Computed values

Crystal & System & Theory & Remark & Result \\
\hline
bare Si(100), with buckled dimers (p(2×2)) & band of the antisymmetric C-H stretch of CH3 bonded to Si (6 modes per cell) at the reacting site after the step SiMe3(NMe2) → SiMe3* + NMe2*, 1.2 nm² cell & rev-vdW-DF2 & the product may have lower forms & ⟨d⟩ of the stretching bonds 1.103 Å \\
α-cristobalite SiO$_2$(101) slab bearing 4.9 single silanols (≡Si-OH) per square nanometer of surface & band of the antisymmetric N-H stretch of NH2 bonded to Hf (one mode per cell) at the reacting site after the step O-HfCl3* + NH3 → O-HfCl2(NH2)* + HCl (earlier: HfCl4 binds at O-H and loses Cl as HCl), 1.6 nm² cell & rev-vdW-DF2 & the product may have lower forms & ⟨d⟩ of the stretching bonds 1.024 Å \\
otherwise hydrogen-covered germanium (110) face & band of the Ge-H stretch of GeH bonded to three Ge (one mode per cell) at the reacting site before the step SiH2Cl2(g) → SiHCl2* + H* (at two bonded surface atoms (bare Ge and bare Ge)), 1.4 nm² cell & r2SCAN+rVV10 & - & ⟨d⟩ of the stretching bonds 1.550 Å; Cartesian spring constant between the bonded atoms along the internuclear axis 14.3 eV/Å² \\
β-Si3N4(0001) with 6.0 NH2 and 6.0 NH per nm² & band of the Si-N stretch of NH2 bonded to Si (mixed with the motion of the slab's own bonds; 4 modes per cell) at the reacting site before the step N-H* + MoF6 → N-MoF5* + HF, 1.5 nm² cell & rev-vdW-DF2 & - & ⟨d⟩ of the stretching bonds 1.741 Å \\